Simulation summary

trigonal Cs2CeF6 in P-3m1 by DFT (r2SCAN) => total magnetic moment per atom 0.00 μ_B/atom
wolframite-type ScTaO4 in P2/c by DFT (r2SCAN) => V/N 11.6 A^3/atom